DFT results

Compound; Space group; System; Method; Remark; Result
rhombohedral TlRuF6(11-20) slab; R-3m; slab thickness = 15.5 Å; DFT-PBEsol; -; ionization energy 7.69 eV
cubic V2Nb; Fd-3m; -; DFT (r2SCAN); -; lattice constant a 7.126 Å
tetragonal ordered Sr0.5Ca0.5CrO4(100) slab; I-4m2; slab thickness = 11.1 Å; DFT-PBEsol; -; electron affinity 4.92 eV
Li12TaBi3O16; R3m; -; MACE-MPA-0 (machine-learned potential); -; "shear modulus (Hill average) 48.70 GPa; Young's modulus (Hill average) 122.4 GPa; highest zone-centre vibration of the computed cell 774.6 cm⁻¹; energy of mixing from Li3BiO4 and Li3TaO4 in the I-43m structure -8.598 meV/atom; Poisson's ratio (Hill average) 0.257; longitudinal speed of sound in a polycrystal 5.126 km/s"
tetragonal CuCoHf2; P4/mmm; -; MS-PBEl; -; calculated band gap 0.00 eV
tetragonal Al4GaAg3Sr2; P-4m2; -; DFT (r2SCAN); -; density of states within about 0.4 eV of the Fermi level 0.427 states/eV per atom
WC-type NbN; P-6m2; La substituting for Nb, 1 in 18; hybrid DFT (HSE06); doubtful: it includes the strain energy of another functional's geometry; substitution energy 4.74 eV
hexagonal Cu2Mg(10-10) slab; P63/mmc; slab thickness = 8.5 Å; HISS; doubtful: it includes the strain energy of another functional's geometry; surface energy 1.20 J/m2
hexagonal NbLaSi3(11-20) slab; P63/mmc; slab thickness = 6.2 Å; hybrid DFT (HSE06); -; density of states within about 0.2 eV of the Fermi level 0.413 states/eV per atom
orthorhombic Sn2MoReW2; Cmcm; -; hybrid DFT (HSE06); -; calculated band gap 0.00 eV
SrMg2Sn2; Cmme; Ge substituting for Sn (4-fold site), 1 in 12; optB88-vdW; doubtful: it includes the strain energy of another functional's geometry; substitution energy -0.04 eV
tetragonal SnNbY(100) slab; P4/nmm; slab thickness = 10.4 Å; MS1; doubtful; density of states within about 0.2 eV of the Fermi level 0.825 states/eV per atom
tetragonal Ga2InZn3Rh8Ti2; I4/mmm; -; DFT (r2SCAN); -; volume 14.0 Å³/atom
trigonal AlIn2N2As; P3m1; neutral N monovacancy (next to 4 In), periodic cell with 24 atoms; hybrid DFT (HSE06); -; density of states within about 0.4 eV of the Fermi level 0.138 states/eV per atom
cubic RuWNbTa(110) slab; F-43m; slab thickness = 9.0 Å; DFT (r2SCAN); -; "mean distance to the nearest neighbour 2.679 Å; distance between the film's outermost nuclei 6.695 Å; shortest distance between two atoms 2.626 Å"
trigonal CuIr4RuW2; P3m1; -; SG4; doubtful: it includes the strain energy of another functional's geometry; energy of formation -0.08 eV/atom